Task: estimate the r2SCAN meta-GGA result for Ba₂H₃I in P3̄m1.
Answer: constant-volume specific heat capacity at 298 K 0.259 kJ/(kg K)

Task: estimate the HSE06 + spin-orbit coupling result for CaPdBN in P4/nmm.
Answer: undoped electrical conductivity over relaxation time along the a axis at 300 K 7.6 ×10¹⁸ per Ω m s, undoped electrical conductivity over relaxation time along the a axis at 600 K 22 ×10¹⁸ per Ω m s, undoped electrical conductivity over relaxation time along the a axis at 900 K 41 ×10¹⁸ per Ω m s, undoped electrical conductivity over relaxation time along the c axis at 300 K 0.72 ×10¹⁸ per Ω m s, undoped electrical conductivity over relaxation time along the c axis at 600 K 2.1 ×10¹⁸ per Ω m s and undoped electrical conductivity over relaxation time along the c axis at 900 K 4.2 ×10¹⁸ per Ω m s